With r²SCAN, we obtain for the trigonal LaAl2Si2(10-11) surface (space group #164) a γ_surf of 0.79 J/m^2.
Calculations on triclinic AgFe2V3O12 (space group #2) with r2SCAN+U yield a shear modulus μ of 32 GPa and a modulus of elasticity in tension of 85 GPa.